First-principles data

| Crystal | System | Theory | Remark | Result |
|---|---|---|---|---|
| TMS-functionalized α-cristobalite SiO2(101) with 2.4 O-TMS and 2.4 OH per nm² | O atom (in C5H2F6O2; bonded to H and C; donating an H bond to O) of reacted hexafluoroacetylacetone (enol) (turned into C6H5F6O2 (with CH3 from the slab, on Si)), adsorbed at a surface density of 0.61 × 10¹⁴ per cm² | r2SCAN ΔSCF on r2SCAN+rVV10 geometries | its lab check passed, but had no case like this; one of several forms of this termination; other products may be lower | core-level O 1s binding energy (from the vacuum level of the adsorbate-free surface, calibrated to one measured line) 538.29 eV; core-level O 1s binding-energy shift (relative to the substrate's own line) 1.02 eV; initial-state part of the O 1s shift (relative to the substrate's own line) 0.74 eV; final-state (screening) part of the O 1s shift (relative to the substrate's own line) 0.28 eV |
| corundum (aluminium oxide) | B-on-O substitution | r2SCAN with HSE06 band edges | a charge may not be stable | zero phonon line (hole capture at charge +1) 4.44 eV; relaxation energy (hole capture at charge +1) 1.46 eV; mean phonon energy (hole capture at charge +1) 90 meV; lower bound on the Huang Rhys factor (hole capture at charge +1) 16.4; classical barrier to nonradiative capture (hole capture at charge +1) 1.51 eV; emission width at 300 K (hole capture at charge +1) 0.88 eV |
| substitutional Ge atom in the topmost atomic layer of the stepped Mo(321) surface | - | BEEF-vdW on rescaled rev-vdW-DF2 geometries | the same calculation in rev-vdW-DF2 missed its lab check on pure metals | substitution energy (Ge taken from solid Ge, Mo returned to solid Mo) -1.90 eV; segregation energy (from the like site 4.0 Å deep, negative if this site is favored) -2.06 eV |
| gas-phase dissociative electron attachment e⁻ + CHCl=CHCl → CHCl⁻ + CHCl | parent molecule: (Z)-1,2-dichloroethylene | B2GP-PLYP-D3(BJ)//ωB97X-D3(BJ) | not checked against measurements; a ground state's spin is unsure | thermochemical threshold energy at 0 K 5.46 eV |